Simulation summary

r2SCAN predicts that oxygen vacancy with incorporated sulfur near the interface between amorphous ZrO2 and the amorphous Al2O3 beneath it (distance from interface 1 into the amorphous Al2O3: 0.1 Å) (remark: one site in one model; a metastable level in HSE06; the defect moves or rebonds away from this site; includes a wider rearrangement of the stack; an unsure charge correction; the same calculation in HSE06 missed its lab check) has an E(+5/+4) − EV, with EV of amorphous ZrO2 of 0.49 eV.